Simulation summary

Compound; Case; Theory; Remark; Local magnetic moment of Be [μB]; Nearest-neighbor distance of Be [angstrom]
Be_Ta in a-Cu50Ta50; mean value over the sites sampled; r2SCAN; a learned potential made the glass; 0; 2.35